Computed values

| compound | symmetry | case | method | remark | result |
|---|---|---|---|---|---|
| amorphous indium zinc oxide with an atomic In:Zn ratio of 1:3 | - | Zn atom (bonded to 4 O; 2.51 Å from the defect) at an O vacancy holding one H (charge +1; as H on metal; the missing O was bonded to 1 In and 3 Zn; nearest metals Zn at 1.8 Å, In at 2.1 Å, Zn at 2.5 Å, Zn at 2.6 Å and Zn at 2.9 Å) | r2SCAN meta-GGA | not checked against measurements; a learned potential made the glass; without the cell's charged background, about 0.2 eV higher per unit of positive charge; with the core hole its sign may differ | initial-state Zn 1s core-level shift (CLS) from the mean Zn binding energy in the defect-free film 0.10 eV; initial-state Zn 1s core-level shift (CLS) from the same atom's binding energy in the pristine structure 0.30 eV |
| Ge(111):H (1 H per topmost Ge) | - | ordered monolayer of the alkyne C12H5F17 (Ge-H* + R-C≡CH → Ge-CH=CHR*, R = 1H,1H,2H,2H-perfluorodecyl), 2.41 molecules/nm², 1 per cell | r²SCAN+rVV10 on rev-vdW-DF2 geometries | this kind of calculation missed its lab check; such changes were mostly too negative | coating-induced work function change Δφ from the vacuum level shift under flat-band conditions 0.64 eV |
| WC-type TaN | - | (Vac_Ta–Ni_Ta) defect complex, at the global minimum of its migration energy profile | r2SCAN meta-GGA | a rival form or path lies close; not checked against measurements | lowest principal value of the force dipole tensor (positive when it dilates the crystal) -17.8 eV; second-largest principal component of the elastic dipole tensor (positive if the defect expands the lattice) -5.6 eV; largest principal value of the elastic dipole tensor (positive for lattice expansion) -5.6 eV |
| bare TiN(100) | - | reaction InMe3 → InMe2* + Me* (dissociative adsorption), 1.16 nm² cell | rev-vdW-DF2//r²SCAN+rVV10 | not checked against measurements | energy of adsorption before reaction, with negative values for bound states -1.13 eV; energy of the product relative to the separated reactants -0.56 eV; energy of reaction from isolated reactants to product, at the best site identified -0.76 eV |
| Hf at an Zr site in a-ZrB₂ | - | site-averaged | RPBE on r²SCAN geometries | not checked against measurements; a learned potential made the glass; sites were chosen for an easy hop of the host's atom | binding energy to a neighboring Zr vacancy (positive = attractive) -0.01 eV; ΔE‡ for the hop into a neighboring Zr vacancy 1.46 eV; vacancy-mechanism activation energy referenced to Zr self-diffusion, ΔE_m − E_b with E_b positive for attraction 0.15 eV |
| Si | Fd3̄m | substitutional Ga on the Si site at a perfect 60° dislocation, Burgers vector 1/2⟨110⟩, line along ⟨110⟩, glide plane (111), core structure: glide set, with a 5/7 ring and its core atoms paired along the line, one defect per 15.4 Å of line | r2SCAN meta-GGA | this method missed its lab check; the clean dislocation would itself be charged | segregation energy to the dislocation for charge state -1, sign chosen so that positive means attraction 0.61 eV |
| hydroxylated monoclinic HfO₂(1̄11) slab carrying 2.3 bridging and 2.3 terminal OH groups per square nanometer | - | band of the Mo-O stretch of O bonded to Mo (the higher in wavenumber of 2 such; one mode per cell) at the reacting site after the step O-H* + MoOCl4 → O-MoOCl3* + HCl, cell area 1.3 nm² | DFT (PBEsol) | other bonds also changed, which the equation doesn't show; the product may have lower forms | mean length of the bonds involved in the stretch 1.683 Å |
| bare C54-TiSi2(001) | - | surface Ti atom (bonded to 8 Si, and to O of the adsorbate; 0.1 Å above the adsorbate-free surface's top heavy atom; one of 2 alike) beside intact adsorbed Si(OEt)4, coverage 0.64 per nm² | RPBE ΔSCF on r²SCAN+rVV10 geometries | its lab check passed, but had no case like this; the thin slab distorts; the surface is metastable, as it has a lower form | Ti 2p3/2 BE shift from the substrate signal 0.78 eV |